Simulation summary

Formula; Space group; Functional; Result
cubic potassium hexafluoromolybdate(III) (K3MoF6); Fm-3m; r2SCAN; ΔH_f -2.87 eV atom⁻¹
Li2GeBr4; P4/mmm; HSE06; computed band-gap energy 0.55 eV